First-principles data

We ran harmonic transition-state theory on r²SCAN+rVV10//rev-vdW-DF2 on the elementary step COH* → OH* + C* on NiAl(100) with Al termination (remark: the same calculation in rev-vdW-DF2 missed its lab check on barriers; the saddle has no imaginary mode on a rigid slab) and found that its log10 of the rate constant of the forward reaction in s⁻¹ at 200 °C is 9.7, its log10 of the rate constant of the forward reaction in s⁻¹ at 300 °C is 10.1, its log10 of the rate constant of the forward reaction in s⁻¹ at 400 °C is 10.4 and its log10 of the backward rate constant in site⁻¹ s⁻¹ at 300 °C and unit coverages is -14.4.

We ran harmonic transition-state theory on RPBE//rev-vdW-DF2 on the dissociation of adsorbed RuOF4 into adsorbed RuF4 and O on NH-precovered Ru(0001) (7.9 NH per nm²) (lateral cell area: 1.02 nm²) (remark: the layer rearranges into a higher form than its reference, and a lower one may exist; may be too fast, as any rise to the separated fragments isn't counted) and found that its log10 of the rate constant of the forward reaction in s⁻¹ at 200 °C is 8.8, its log10 of the rate constant of the forward reaction in s⁻¹ at 300 °C is 9.6, its log10 of the rate constant of the forward reaction in s⁻¹ at 400 °C is 10.2 and its log10(reaction probability per collision from the gas) at 300 °C, site blocking by the layer ignored is 0.0.

We ran harmonic transition-state theory on rev-vdW-DF2 on the elementary step chd* → cyclo[CH2CHCHCHCHCH]* + H* on Ir(111) with coadsorbed CH2CHCH2 at 2.9 per nm² (1.03 nm² cell, chd: 1,3-cyclohexadiene) (remark: this method missed its lab check on clean surfaces' barriers; the layer rearranges into a higher form than its reference, and a lower one may exist; may be too fast, as any rise to the separated fragments isn't counted) and found that its log10 of the rate constant of the forward reaction in s⁻¹ at 200 °C is 7.2, its log10 of the rate constant of the forward reaction in s⁻¹ at 300 °C is 8.2 and its log10 of the rate constant of the forward reaction in s⁻¹ at 400 °C is 9.0.

We ran harmonic transition-state theory on RPBE//rev-vdW-DF2 on MoCl4* → MoCl3* + Cl* on the Mo/Si-terminated (110) surface of tetragonal MoSi2 and found that its log10 of the rate constant of the forward reaction in s⁻¹ at 200 °C is 7.2, its log10 of the rate constant of the forward reaction in s⁻¹ at 300 °C is 8.3, its log10 of the rate constant of the forward reaction in s⁻¹ at 400 °C is 9.0, its log10 of the backward rate constant in site⁻¹ s⁻¹ at 300 °C and unit coverages is 8.9 and its log10 of the reactive sticking coefficient at 300 °C is 0.0.

When the SiF3CH3* → CH3* + SiF3* step on the Si-terminated ZrSi2(021) slab (bulk axes ordered c < a < b) is calculated with harmonic transition-state theory on r²SCAN+rVV10//rev-vdW-DF2 (remark: the same calculation in rev-vdW-DF2 missed its lab check on barriers), the log10 of the rate constant of the forward reaction in s⁻¹ at 200 °C is -4.0, the log10 of the rate constant of the forward reaction in s⁻¹ at 300 °C is -1.3, the log10 of the rate constant of the forward reaction in s⁻¹ at 400 °C is 0.5, the log10 of the backward rate constant in site⁻¹ s⁻¹ at 300 °C and unit coverages is -9.9 and the log10 of the reactive sticking coefficient at 300 °C is -14.3.

When the breakup of surface-bound CH3OH into adsorbed CH3 and OH fragments on the (110) face of molybdenum already carrying 7.1 CO per square nanometer (lateral cell area: 1.12 nm²) is calculated with harmonic transition-state theory on RPBE//rev-vdW-DF2 (remark: a lower path, on which other bonds change too, may exist), the log10 of the rate constant of the forward reaction in s⁻¹ at 200 °C is -0.3, the log10 of the rate constant of the forward reaction in s⁻¹ at 300 °C is 2.2, the log10 of the rate constant of the forward reaction in s⁻¹ at 400 °C is 4.0 and the log10 of the backward rate constant in site⁻¹ s⁻¹ at 300 °C and unit coverages is -9.2.

We ran harmonic transition-state theory on optB88-vdW//rev-vdW-DF2 on scission of surface-bound Ru(C2H5)F4 into surface-bound RuF4 and C2H5 on the Al/Ru termination of RuAl(110) (remark: the same calculation in rev-vdW-DF2 missed its lab check on barriers; only an estimate, as no saddle converged) and found that its log10 of the rate constant of the forward reaction in s⁻¹ at 200 °C is -0.7, its log10 of the rate constant of the forward reaction in s⁻¹ at 300 °C is 1.8, its log10 of the rate constant of the forward reaction in s⁻¹ at 400 °C is 3.5 and its log10 of the backward rate constant in site⁻¹ s⁻¹ at 300 °C and unit coverages is -0.2.

When the reaction ZrBr2* + H* → ZrBr* + HBr* on Al-terminated D023-ZrAl3(110) is calculated with harmonic transition-state theory on RPBE//rev-vdW-DF2, the log10 k_fwd (s⁻¹ per site, unit coverages) at 200 °C is -6.3, the log10 k_fwd (s⁻¹ per site, unit coverages) at 300 °C is -2.9, the log10 k_fwd (s⁻¹ per site, unit coverages) at 400 °C is -0.5 and the log10 of the backward rate constant in site⁻¹ s⁻¹ at 300 °C and unit coverages is 12.0.

We ran harmonic transition-state theory on r²SCAN+rVV10//rev-vdW-DF2 on the H-elimination step cyclo[C(CH2CH3)CH2CH2CH2CH2]* → cyclo[C(CH2CH3)CH2CH2CH2CH]* + H* on a CoSi2(110) slab with Co/Si termination (remark: the same calculation in rev-vdW-DF2 missed its lab check on barriers) and found that its log10 of the rate constant of the forward reaction in s⁻¹ at 200 °C is 8.0, its log10 of the rate constant of the forward reaction in s⁻¹ at 300 °C is 8.9, its log10 of the rate constant of the forward reaction in s⁻¹ at 400 °C is 9.6 and its log10 of the backward rate constant in site⁻¹ s⁻¹ at 300 °C and unit coverages is 5.6.

When *SiBrCH3 → *SiCH3 + *Br over W(110) is calculated with harmonic transition-state theory on RPBE//rev-vdW-DF2 (remark: no saddle, as the path falls straight to the products), the log10 of the rate constant of the forward reaction in s⁻¹ at 200 °C is 12.6, the log10 of the rate constant of the forward reaction in s⁻¹ at 300 °C is 12.7, the log10 of the rate constant of the forward reaction in s⁻¹ at 400 °C is 12.8 and the log10 of the backward rate constant in site⁻¹ s⁻¹ at 300 °C and unit coverages is -24.1.

When the reaction SiHCl3* → SiCl3* + H* on Si-terminated C54-TiSi2(111) precovered with 10.3 Cl per nm² (1.36 nm² cell) is calculated with harmonic transition-state theory on r²SCAN+rVV10//rev-vdW-DF2 (remark: the same calculation in rev-vdW-DF2 missed its lab check on clean surfaces' barriers; the surface itself rearranges; the layer rearranges into a lower form than its reference; the layer has a lower arrangement that the search missed; the barrier may be too high, as the path starts above the reactants' lowest state; counts from the reactant's rearranged layer; the top may be too high, as its layer is in a higher form than the reactant's; may include a further rebuilding of the surface; a lower path, on which other bonds change too, may exist; may be too fast, as any rise to the separated fragments isn't counted), the log10 of the rate constant of the forward reaction in s⁻¹ at 200 °C is -7.2, the log10 of the rate constant of the forward reaction in s⁻¹ at 300 °C is -3.6 and the log10 of the rate constant of the forward reaction in s⁻¹ at 400 °C is -1.2.

When the elementary step cyclo[CH(SiH2)CHCHCHCH]* → C5H5* + SiH2* on HfSi(210) (Si termination, cell axes b < c < a) is calculated with harmonic transition-state theory on RPBE//rev-vdW-DF2, the log10 of the rate constant of the forward reaction in s⁻¹ at 200 °C is 13.0, the log10 of the rate constant of the forward reaction in s⁻¹ at 300 °C is 13.1, the log10 of the rate constant of the forward reaction in s⁻¹ at 400 °C is 13.1 and the log10 of the backward rate constant in site⁻¹ s⁻¹ at 300 °C and unit coverages is 3.8.